Simulation summary

At the r2SCAN level, ZnIn2 (I4/mcm) shows a c-axis resistivity scaling figure of merit (ρ0λ) of 8.361 10⁻¹⁶ Ω m².
According to PBEsol, Ti2Ru (P4/mmm) has a c-axis resistivity scaling figure of merit (ρ0λ) of 13.87 10⁻¹⁶ Ω m².